Simulation summary

Crystal	Space group	observed	Theory	Result
6H-PbI2	P3m1	PbI2 (2H, P-3m1): electronic permittivity = 6.1 (in the basal plane)	r2SCAN meta-GGA	high-frequency relative permittivity 5.62
V6RhGa	Pm-3	-	r2SCAN meta-GGA	electrical resistivity at 300 K 97.5 μΩ-cm
hexagonal Na₂Sr₃	P6₃/mmc	-	r2SCAN meta-GGA	r2SCAN square-wire resistivity ρ (w = 8 nm, T = 300 K) 48.2 μΩ-cm
tetragonal Sc₄PbCBi	I4mm	-	DFT (PBEsol)	magnetic moment 0.00 μB/atom
orthorhombic NaSi₂P₃	Cmc2₁	-	r2SCAN+rVV10	magnetic moment 0.00 μB/atom
tetragonal KCd₄P₃	P4/mmm	-	r2SCAN meta-GGA	magnetic moment 0.00 μB/atom
monoclinic Ag₃I₅	C2	-	HSE06 hybrid DFT	computed Eg (direct) 1.99 eV
2H-niobium diselenide	-	-	r2SCAN meta-GGA	visible light transmission (VLT) at 200 nm film thickness 2 %; reflectance (633 nm) 31 %; plasmonic quality factor −ε1/ε2 at 633 nm 0.00; reflectance difference between polarizations at 633 nm 13 points